First-principles data

When LuSF (Cmcm) is calculated with r²SCAN, the maximum zone-centre phonon frequency ω_max of the modelled cell is 420.9 1/cm.
When ordered SnSb0.5As2.5 (Fmm2) is calculated with HSE, the ΔEf is 0.02 eV atom⁻¹.